Calculated properties

Compound  Symmetry  Method  Result
Ga5Sb2As3  I-4m2  r²SCAN  ρ 5.405 g/cm^3; average nearest-neighbor distance ⟨d_NN⟩ 2.524 Å; unit-cell parameter a 4.145 Å; c-axis lattice parameter 29.21 Å; average distance from the Sb site to its 4 nearest neighbors 2.610 Å
CsBeBr2Cl  Cmc21  r²SCAN  ρ 3.431 g/cm^3; average nearest-neighbor distance ⟨d_NN⟩ 2.407 Å; unit-cell parameter a 7.600 Å; b-axis lattice constant 14.18 Å; c-axis lattice parameter 6.056 Å; average Cl nearest-neighbor distance 2.056 Å